First-principles data

Ba2CaP2 in P21/c
functional: G0W0 with the Bethe-Salpeter equation (from r²SCAN)
calculated optical gap by G0W0 and the Bethe-Salpeter equation: 2.24 eV
energy of the lowest direct exciton by G0W0 and the Bethe-Salpeter equation: 2.24 eV
calculated binding energy of the exciton that the optical gap counts: 0.23 eV